Computed values

r2SCAN+D3(BJ) predicts that Hg2Zn2Se2TeS (R3m) (remark: doubtful: the cell and its end members may not have kept one structure) has an alloy formation enthalpy from the R3m parent compounds HgZnSeTe and HgZnSeS of 20.05 meV/atom.